DFT results

When Sn on Ta's site in amorphous Ru50Ta50 (mean over sites) is calculated with PBEsol on r2SCAN geometries (remark: not checked against measurements; a learned potential made the glass; only 2 sites gave a value; sites were chosen for an easy hop of the host's atom), the impurity–vacancy binding energy with a neighboring V_Ta (positive values mean attraction) is 0.22 eV and the vacancy-mediated migration barrier into an adjacent Ta vacancy is 0.20 eV.

We ran HSE06 on r2SCAN geometries on an In atom (bonded to 6 O at 2.12 to 2.38 Å) in non-crystalline In–Ga–Zn oxide with [In]:[Ga]:[Zn] = 4:2:3 (quenched sample no. 2, free of defects) (remark: such values missed their lab check, which had only other elements; a learned potential made the glass; the sign means little, as η is near 1) and found that its ¹¹⁵In NQCC (C_Q) is 191 MHz.

When a nearest-neighbor F_O–H_i pair in monoclinic hafnium oxide (P2_1/c) (O site surrounded by 3 Hf atoms averaging 2.08 Å away, m_tot(q = 0) = 0 μB, m_tot(q = -1) = 1 μB) is calculated with HISS (remark: one charge is never the lowest (negative U); from an extrapolated curve; such barriers missed their lab check, and real ones can be far lower), the classical activation energy for electron capture at charge 0, from the CC diagram is 0.17 eV and the Marcus barrier for electron capture in charge state 0 is 0.19 eV.

When an N atom (bonded to 2 C and Al) of intact adsorbed Al(NMe2)3 on bare RuAl(110) (coverage 1.00 per nm²) is calculated with RPBE ΔSCF on r2SCAN+rVV10 geometries (remark: its lab check passed, but had no case like this), the N 1s binding energy (referenced to the Fermi level, calibrated to one measured line) is 398.03 eV.